Simulation summary

With RS-DDH, we obtain for rhombohedral ordered InSe₀.₇₅S₀.₂₅ (R3m, #160) a computed Eg (direct) of 1.298 eV.
With M06-SX, we obtain for rhombohedral Be₂Zn₃Se₄Te (R3m, #160) a computed Eg (direct) of 2.667 eV.
Calculations on cubic TiPtSi (F4̄3m, #216) (under biaxial strain of +1% in the (001) plane) with HSE yield a computed Eg (direct) of 2.571 eV.
With r2SCANh, we obtain for Na3Ag2AuF6 (C2/m) (-0.8% biaxial strain in the (001) plane) a computed Eg (direct) of 3.184 eV.